Simulation summary

[DFT (PBEsol)] LaPdGa2Ge (C2) (remark: doubtful: it relaxed to a cell whose proportions differ from the given one's by over 8%): calculated E_gap = 0.00 eV
[MS2] monoclinic InAlN2 (Pm, monoclinic), point defect C_N (site 3 of 8), 1 in 16: total spin magnetic moment of the cell = 1 μ_B, maximum local spin moment = 0.271 μ_B
[SCAN+rVV10] In4Al3P5Sb2 (Cm), Te substituting for Sb (next to 3 Al and 1 In), 1 in 4: calculated widest band gap in the vicinity of the Fermi level = 0.725 eV, calculated energy gap between occupied and unoccupied states = 0.000 eV
[DFT (r2SCAN)] Ag2CuSbSe4 (I-42m), (100) surface, 8.6 Å film: average nearest-neighbor distance = 2.496 Å, vertical distance between the film's topmost and bottommost nuclei = 8.640 Å, shortest nearest-neighbor distance = 2.417 Å